1. In-Ga-Zn oxide (amorphous, 1:4:1 metal atomic ratio), Zn atom (with a share of the trapped electrons; neighbours O at 1.95, 1.98 and 2.02 Å; nearest metal In at 2.63 Å; 2.2 Å from the defect) at an O vacancy holding one H (charge -1; as H on metal; the missing O was bonded to 1 In, 1 Ga and 1 Zn; nearest metals Ga at 1.7 Å, In at 2.0 Å, Zn at 2.2 Å, Ga at 3.2 Å and Ga at 3.7 Å): LAK on r2SCAN geometries (remark: such values missed their lab check; a learned potential made the glass; metals trap two of the electrons, and in HSE06 such forms are almost never as stable as charge +1; the sign means little, as η is near 1) electric quadrupole interaction constant C_Q(⁶⁷Zn) 25.4 MHz, asymmetry parameter η of the electric field gradient tensor 0.91
2. amorphous ternary oxide containing indium and zinc in a mole ratio of 1 to 1, Zn atom (bonded to 4 O; 2.16 Å from the defect) at an O vacancy (charge +2; the missing O was bonded to 1 In and 3 Zn; nearest metals In at 1.9 Å, Zn at 2.2 Å, Zn at 2.6 Å, Zn at 3.0 Å and Zn at 3.3 Å): DFT-r2SCAN (remark: such values missed their lab check; a learned potential made the glass; includes a lasting rearrangement of the glass) electric quadrupole interaction constant C_Q(⁶⁷Zn) -25.3 MHz, asymmetry parameter η of the electric field gradient tensor 0.70
3. amorphous ternary oxide containing indium and zinc in a mole ratio of 1 to 5, Zn atom (bonded to 3 O; to 4 O without the defect; 2.29 Å from the defect) at an O vacancy holding two H (charge 0; as two H on metals; the missing O was bonded to 4 Zn; nearest metals Zn at 1.7 Å, Zn at 2.0 Å, Zn at 2.1 Å, Zn at 2.6 Å and In at 3.1 Å): HSE06 on r2SCAN geometries (remark: such values missed their lab check; a learned potential made the glass) electric quadrupole interaction constant C_Q(⁶⁷Zn) 49.7 MHz
4. In-Ga-Zn oxide (amorphous, 2:3:1 metal atomic ratio), Zn atom (bonded to 4 O; 3.79 Å from the defect) at an O vacancy (charge 0; the missing O was bonded to 2 In and 2 Ga; nearest metals Ga at 1.7 Å, In at 1.9 Å, Ga at 2.6 Å, In at 2.7 Å and Ga at 3.6 Å): LAK on r2SCAN geometries (remark: such values missed their lab check; a learned potential made the glass) electric quadrupole interaction constant C_Q(⁶⁷Zn) 21.5 MHz
5. amorphous ternary oxide containing gallium and zinc in a mole ratio of 1 to 2, Zn atom (bonded to 4 O at 1.94 to 2.02 Å), sample 4, generated by quenching, no defect introduced: DFT-r2SCAN (remark: such values missed their lab check; a learned potential made the glass; the sign means little, as η is near 1) electric quadrupole interaction constant C_Q(⁶⁷Zn) 15.4 MHz, asymmetry parameter η of the electric field gradient tensor 0.95
6. In-Ga-Zn oxide (amorphous, 5:1:6 metal atomic ratio), Zn atom (bonded to 3 O; to 4 O without the defect; 1.68 Å from the defect) at an O vacancy (charge 0; the missing O was bonded to 4 Zn; nearest metals Zn at 1.6 Å, Zn at 1.6 Å, Zn at 1.7 Å, Zn at 2.1 Å and Ga at 3.5 Å): LAK on r2SCAN geometries (remark: such values missed their lab check; a learned potential made the glass) electric quadrupole interaction constant C_Q(⁶⁷Zn) 10.1 MHz
7. amorphous ternary oxide containing indium and zinc in a mole ratio of 1 to 3, Zn atom (bonded to 4 O at 1.97 to 2.14 Å), sample 6, generated by quenching, no defect introduced: DFT-r2SCAN (remark: such values missed their lab check; a learned potential made the glass) electric quadrupole interaction constant C_Q(⁶⁷Zn) 18.2 MHz, asymmetry parameter η of the electric field gradient tensor 0.58
8. In-Ga-Zn oxide (amorphous, 1:2:1 metal atomic ratio), Zn atom (bonded to 4 O; 3.30 Å from the defect) at an O vacancy (charge +2; the missing O was bonded to 2 Ga and 1 Zn; nearest metals Ga at 1.9 Å, Zn at 2.3 Å, Ga at 2.6 Å, Zn at 3.2 Å and Zn at 3.2 Å): LAK on r2SCAN geometries (remark: such values missed their lab check; a learned potential made the glass) electric quadrupole interaction constant C_Q(⁶⁷Zn) -8.5 MHz
9. amorphous ternary oxide containing gallium and zinc in a mole ratio of 1 to 1, Zn atom (bonded to 4 O; to 3 O without the defect; 3.94 Å from the defect) at an O vacancy with one H 3.9 Å away (charge -1; as H on metal; the missing O was bonded to 3 Ga; the metals nearest to the vacant site are Ga at 1.3 Å, Ga at 1.5 Å, Zn at 1.8 Å, Zn at 3.2 Å and Zn at 3.3 Å): DFT-r2SCAN (remark: such values missed their lab check; a learned potential made the glass; metals trap two of the electrons) electric quadrupole interaction constant C_Q(⁶⁷Zn) 31.7 MHz, asymmetry parameter η of the electric field gradient tensor 0.18
10. In-Ga-Zn oxide (amorphous, 1:3:6 metal atomic ratio), Zn atom (with a share of the trapped electrons; neighbours O at 1.99, 2.03 and 2.15 Å; nearest metal Zn at 2.41 Å; 2.61 Å from the defect) at interstitial H (charge -1; as a hydroxyl; nearest metals Zn at 2.6 Å, Zn at 2.6 Å, Zn at 2.6 Å, Ga at 2.6 Å and Zn at 2.8 Å): LAK on r2SCAN geometries (remark: such values missed their lab check; a learned potential made the glass; it may ionize in a larger cell; metals trap two of the electrons, and in HSE06 such forms are almost never as stable as charge +1; includes a lasting rearrangement of the glass) electric quadrupole interaction constant C_Q(⁶⁷Zn) 24.2 MHz, asymmetry parameter η of the electric field gradient tensor 0.57
11. amorphous ternary oxide containing indium and zinc in a mole ratio of 5 to 1, Zn atom (bonded to 4 O; 3.16 Å from the defect) at interstitial H (charge -1; as H on metal; nearest metals Zn at 1.7 Å, In at 2.0 Å, Zn at 2.5 Å, Zn at 3.2 Å and In at 3.3 Å): LAK on r2SCAN geometries (remark: such values missed their lab check; a learned potential made the glass; usually not the lowest form at this charge) electric quadrupole interaction constant C_Q(⁶⁷Zn) -10.4 MHz
12. amorphous ternary oxide containing gallium and zinc in a mole ratio of 1 to 5, Zn atom (bonded to 4 O; 3.35 Å from the defect) at interstitial H (charge -1; as H on metal; nearest metals Zn at 1.6 Å, Ga at 1.7 Å, Ga at 3.1 Å, Zn at 3.2 Å and Zn at 3.4 Å): DFT-r2SCAN (remark: such values missed their lab check; a learned potential made the glass; usually not the lowest form at this charge) electric quadrupole interaction constant C_Q(⁶⁷Zn) -21.7 MHz, asymmetry parameter η of the electric field gradient tensor 0.47